formula & case & method & remark & (-1/-2) charge transition level above the VBM of 4H-SiC [eV] \\
\hline
interstitial C near the interface of SiO2 on 4H-SiC(1-100) & 1.0 Å into the amorphous SiO2 from interface 2, bonded to 1 C + 3 Si at charge +2, bonded to 1 C + 2 Si at charge -2 & TASK & one site in one model; one charge is only metastable; not converged with the cell's size; its depth differs with its charge; the same calculation in HSE06 missed its lab check & 3.28 \\